Computed values

| Formula | Functional | Interfacial distance [Å] |
|---|---|---|
| Sn(100) on BP(110) (zinc blende structure) | r2SCAN+rVV10 | 2.31 |
| Pt(111)/LaAlO3(11−20) (rhombohedral perovskite type) | r2SCAN+rVV10 | 1.98 |
| Ni(001)/SiO2(101) (α-cristobalite structure) | r2SCAN+rVV10 | 2.22 |
| Os(0001)/CuAlO2(01−12) (delafossite type) | r2SCAN+rVV10 | 2.03 |
| In(101)/ZrSiO4(100) (zircon type) | r2SCAN+rVV10 | 2.29 |
| Rh(111)/CoSi(001) (FeSi type) | r2SCAN+rVV10 | 1.85 |
| Ga(010) on CaTiO3(001) (orthorhombic perovskite structure) | r2SCAN+rVV10 | 1.87 |
| Au(001) on YAlO3(100) (orthorhombic perovskite structure) | r2SCAN+rVV10 | 2.24 |